When CH₂CHC on the (321) surface of molybdenum is calculated with rev-vdW-DF2 (remark: this method missed its lab check), the reaction energy of formation from gaseous CH₄ and gaseous H₂ is 1.49 eV.